DFT results

compound	space group	system	theory	harm. freq. [cm^-1]	harmonic frequency calculated in the 64-atom host supercell with one k-point [cm^-1]	harmonic vibrational frequency with the defect's ¹⁴N replaced by ¹⁵N [cm^-1]	ω_harm (²⁸Si → ³⁰Si at one Si 1.76 Å from defect N) [cm^-1]
diamond cubic Si	Fd-3m	Se on Si's site next to interstitial N, charge +1, Cs symmetry, local vibrational mode: the 3rd highest of 3, mostly of atoms other than the defect's N	DFT (r2SCAN)	601	601	599	591